DFT results

HgNiO2 [R-3m], temperature: 300 | Boltzmann equation in PET-OMat, on a structure that the potential relaxed and DFT didn't | MLIP-BTE ⟨κ_lat⟩ at 300 K: 18.86 W/m·K | κ_L along the highest-κ_L direction (BTE, MLIP, 300 K): 28.51 W/m·K | lattice thermal conductivity along the least conductive direction at 300 K (BTE, machine-learned potential): 14.03 W/m·K | κ_L anisotropy (max/min) at 300 K from the phonon BTE with an ML potential: 2.03 | isotopically pure mean κ_L at 300 K (MLIP, BTE): 19.30 W/m·K | phonon ⟨Γ/ω⟩ at 300 K (MLIP, BTE): 1.61 %
LiLuTi2O6 [Pmc21] | r²SCAN | shear modulus of elasticity: 83 GPa | elastic modulus: 213 GPa
Ca3Pd(0 3 1) [Pnma] | r²SCAN | workfunction: 2.84 eV
Sr2SnAsF3 [P3m1] | rev-vdW-DF2 | net magnetization: 0.00 μB/atom
Ni2In-type SrF2 | HSE06 | computed band-gap energy: 8.40 eV
AgGaO2 [Pna21] | r²SCAN | E_form: -1.33 eV per atom
TiPdSn [P-4m2] | PBEsol | ρ_calc: 7.88 g/cm3 | formation energy with respect to competing phases: 38 meV/atom
half-Heusler ScNiBi | r²SCAN | E_form: -0.70 eV per atom